Calculated properties

Task: estimate the GGA-PBEsol result for InC3O6H3 (R3m) (remark: without LO-TO splitting).
Answer: ω_max(Γ) 2976 cm⁻¹